{"formula": "Ca2ZnGe", "sg": "P21/m", "xc": "r²SCAN", "small-sphere absorption in water over the 400–700 nm range [μm²/μm³]": 20, "small-sphere absorption in water over the 700–1350 nm range [μm²/μm³]": 3.2}
{"formula": "WMo2O6", "sg": "P42/mnm", "xc": "r2SCAN+U", "linear pressure coefficient of Eg [meV/GPa]": -14.9, "computed band gap volume deformation potential [eV]": 3.26, "computed hydrostatic deformation potential of the lowest direct gap (dE/d ln V) [eV]": 2.97, "logarithmic derivative of the magnetic moment with respect to volume": 0.37, "modulus of hydrostatic compression [GPa]": 219}
{"formula": "LaMgSn2", "sg": "I-42m", "xc": "r²SCAN", "B0 [GPa]": 57}
{"formula": "MnIn6Cl8", "sg": "R-3", "xc": "r2SCAN+U+rVV10", "computed bandgap energy [eV]": 2.73}
{"formula": "Li4BeF6", "sg": "Cc", "xc": "r²SCAN", "me* [mₑ]": 0.79}
{"formula": "BaAg2SiTeSe3", "sg": "Cm", "xc": "r2SCAN+rVV10", "density [g/cm³]": 5.71}
{"formula": "Gd5Mo2O12", "sg": "P1", "xc": "r2SCAN+U shifted to the HSE06 gap", "computed absorption onset relative to the band gap [eV]": 0.18, "photon energy hν at the 10 per micron onset of direct absorption [eV]": 3.48, "linear absorption coefficient (direct transitions, 589 nm) [per μm]": 0.00, "ideal solar cell efficiency η (thickness L = 0.5 μm, direct absorption) [%]": 12.1}
{"formula": "Sc8Si3Te4S", "sg": "R-3m", "xc": "r²SCAN", "C11 [GPa]": 137, "C12 [GPa]": 37.9, "C13 [GPa]": 48.9, "C33 [GPa]": 129, "C44 [GPa]": 58.5, "C14 [GPa]": -14.9}
{"formula": "Rb2CaPaTe4", "sg": "P2/m", "xc": "r2SCAN+rVV10", "conduction-band density-of-states effective mass [mₑ]": 12, "300 K effective density of conduction-band states NC [cm⁻³]": 1e+21, "spacing of the two lowest conduction bands in the spin channel of the CBM [eV]": 0.07, "effective hole mass for density of states calculations [mₑ]": 17, "NV (300 K) [cm⁻³]": 1.7e+21, "splitting between the top valence band and the next same-spin band [eV]": 0.04}
{"formula": "MgZnGa4", "sg": "Pmmm", "xc": "r²SCAN", "Zn 3d partial density of states at the Fermi level per eV per Zn atom": 0.011, "Ga 4s partial density of states at the Fermi level per eV per Ga atom": 0.11, "Ga 4p partial density of states at the Fermi level per eV per Ga atom": 0.31}
{"formula": "MgTa2Ir3", "sg": "P4/mmm", "case": "Mössbauer hyperfine parameters of 193Ir", "xc": "r²SCAN", "mean IS (vs. metallic Ir) [mm/s]": 0.80}
{"formula": "LiNdSn", "sg": "P63mc", "xc": "r²SCAN", "real permittivity ε′ at 633 nm": 1.5, "imaginary relative permittivity (2nk) at 633 nm": 19}